At the RPBE//rev-vdW-DF2 level, HCOO/Rh(111) with 1.9 EtCp nm⁻² preadsorbed (lateral cell area: 1.57 nm²) (remark: the same calculation in rev-vdW-DF2 missed its lab check on clean surfaces; the clean surface's cell may differ in width) shows a change in adsorption energy from the clean surface (positive if weaker) of -0.03 eV.
According to DFT-r2SCAN, interstitial K in HfO2 (Pca21) (remark: this charge state isn't settled) has a distance from the K atom to its nearest neighbour, O (charge -5) of 2.22 Å.
At the harmonic transition-state theory on r²SCAN+rVV10//rev-vdW-DF2 level, the reaction Al(Me-amd)(CH3)* → Al(CH3)* + Me-amd* on Al/Cu-terminated θ-CuAl2(101) (Me-amd: N,N'-dimethylacetamidinate) (remark: the same calculation in rev-vdW-DF2 missed its lab check on barriers) shows a log10 of the forward rate constant in s⁻¹ (200 °C) of 5.5, a log10 of the forward rate constant in s⁻¹ (300 °C) of 6.5, a log10 of the forward rate constant in s⁻¹ (400 °C) of 7.2 and a log10 of the backward rate constant in s⁻¹ (300 °C, per site at unit coverages) of 10.0.
At the vdW-DF2 level, methanol adsorbed on clean Re(0001) (undissociated, 0.95 molecules/nm²) (remark: the same calculation in r2SCAN+rVV10 missed its lab check) shows an adsorption energy (negative if bound) of -0.56 eV.